DFT results

## GeSbTe3 (R3m)
DFT (LDA) results
DOS within ~0.2 eV of E_F: 0.547 states/eV per atom

## Ca3Hf2ZrSb6 (Cm)
DFT-PBEsol results
ΔE_f: -0.73 eV atom⁻¹

## SrAg5 (P6/mmm)
DFT (LDA) results
DOS within ~0.2 eV of E_F: 0.386 states/eV per atom

## CuGeNS (P63mc)
BEEF-vdW results
computed band gap: 0.00 eV

## Pd4AuSn (C2)
DFT-PBEsol results
DOS within ~0.4 eV of E_F: 0.540 states/eV per atom
G_H: 46.03 GPa
Young's modulus E in the Hill approximation: 127.3 GPa
frequency of the highest optical mode at Γ in the computed cell: 194.2 cm⁻¹
ν_VRH: 0.382
longitudinal sound velocity v_l (polycrystalline): 4.307 km s⁻¹

## Ga4SiGeS2 (I-4)
DFT (r2SCAN) results
ΔE_f: -0.37 eV atom⁻¹

## β-Ga2O3 (C2/m), -1.2% biaxial strain in the (100) plane
DFT (r2SCAN) results
largest O–ligand distance in the first coordination shell: 2.055 Å
ε_⊥ (normal to the (100) plane): 1.457 %

## BaSrCrTaO6 (F-43m), at 6 GPa
MACE-MPA-0 (machine-learned potential) results
remark: not the ground state
lowest q = 0 optical phonon frequency ν_opt (minus sign if imaginary): 25.47 cm⁻¹

## ZnIn2SiO6 (R3)
WC results
volume: 10.7 Å³ per atom

## zinc-blende cadmium telluride (F-43m), 1 GPa
DFT (r2SCAN) results
computed E_g^dir: 1.232 eV
expt.: CdTe (cubic, F-43m) at ambient pressure: band gap = 1.45 eV

## YBiO4 (I41/amd)
r2SCAN+D3(BJ)-ATM results
ΔE_f: -2.05 eV atom⁻¹

## AgSc3As2Se2 (P-4m2)
SevenNet-l3i5 (machine-learned potential) results
lowest q = 0 optical phonon frequency ν_opt (minus sign if imaginary): 25.51 cm⁻¹

## ordered Ge0.25Si0.75 (Cc), uniaxially strained by +1.5% along [100]
DFT (r2SCAN) results
largest Si–ligand distance in the first coordination shell: 2.455 Å
mean transverse strain ε_trans: -0.261 %

## Sr2PtAuN (P4/mmm)
DFT-PBEsol results
elastic constant C33: 298.1 GPa
elastic constant C44: 27.20 GPa
direction-averaged ω_p: 4.462 eV
unscreened plasma energy in the basal plane: 3.664 eV
ħω_p,c: 5.734 eV
(ρλ)_avg over directions: 16.61 10⁻¹⁶ Ω m²

## GaAl3AsBi3 (P3m1), on the lattice of GaAl3AsSb3
optB88-vdW results
DOS within ~0.2 eV of E_F: 0.070 states/eV per atom

## CsRb2KH4 (P4/mmm), -3% biaxial strain in the (001) plane
DFT-PBEsol results
lowest q = 0 optical phonon frequency ν_opt (minus sign if imaginary): 35.55 cm⁻¹